First-principles data

With DFT (r2SCAN), we obtain for AlGe9Si2 (space group P1) (middle pair) (remark: doubtful: the reference from which the result counts may be unsound) a pair association energy (negative favors association) of 0.149 eV.
With DFT (r2SCAN), we obtain for Sc13Ag13S2O24 (space group R-3) (middle pair) a pair association energy (negative favors association) of 1.729 eV.
With hybrid DFT (HSE06), we obtain for Mo6S7Br (space group R-3) (far pair) (remark: doubtful: it includes the strain energy of another functional's geometry) a pair association energy (negative favors association) of -0.138 eV.
With HSE06+D3(BJ), we obtain for In6Se7S (space group R3m) (far pair) (remark: doubtful: it includes the strain energy of another functional's geometry) a pair association energy (negative favors association) of 0.094 eV.
With MACE-MPA-0 (machine-learned potential), we obtain for Ag9PdCu6 (space group C2/m) (far pair) a pair association energy (negative favors association) of 0.000 eV.
With MACE-MPA-0+D3(BJ) (machine-learned potential), we obtain for Be3Cd12As2Se13 (space group I-4) (far pair) a pair association energy (negative favors association) of 0.072 eV.
Calculations on Mg3Ti5BiO15 (space group P1) (far pair) with OFR2 (remark: doubtful: it includes the strain energy of another functional's geometry) yield a pair association energy (negative favors association) of -0.599 eV.
Calculations on Hf7Nb12Mo2W7C21 (space group R3) (far pair) with DFT (r2SCAN) (remark: doubtful: the cells may differ in a second way, such as a distortion that only some of them made, so their differences needn't come from the stated change) yield a pair association energy (negative favors association) of 0.933 eV.